We ran r²SCAN on the 237Np Mössbauer spectrum of BaNpO2(PO4)·H2O (P21/c) and found that its isomer shift against NpAl2 (Np) is -24 mm/s. We ran r²SCAN on the 237Np Mössbauer spectrum of NaMgNpCl6 (P-31c) and found that its isomer shift against NpAl2 (Np) is 30 mm/s. When the 237Np Mössbauer spectrum of RbK2NpO5 (Immm) is calculated with r²SCAN, the isomer shift against NpAl2 (Np) is -82 mm/s, the quadrupole coupling (Np) is -95.67 mm/s, the field gradient Vzz (Np) is -48.9 ×10²¹ V/m² and the field gradient's asymmetry (Np) is 0.02. When the 237Np Mössbauer spectrum of Tl2NpSnS4 (P2/m) is calculated with r2SCAN+rVV10, the isomer shift against NpAl2 (Np) is -1 mm/s. When the 237Np Mössbauer spectrum of Pa6NpN12 (R-3) is calculated with r²SCAN, the isomer shift against NpAl2 (Np) is -50 mm/s. When the 237Np Mössbauer spectrum of Rb2NpW3O12 (R-3m) is calculated with r²SCAN, the isomer shift against NpAl2 (Np) is -13 mm/s. We ran r²SCAN on the 237Np Mössbauer spectrum of Na3NpHf2N6 (C2/m) and found that its isomer shift against NpAl2 (Np) is -68 mm/s. When the 237Np Mössbauer spectrum of K3InNp2S6 (C2/m) is calculated with r2SCAN+rVV10, the isomer shift against NpAl2 (Np) is 20 mm/s.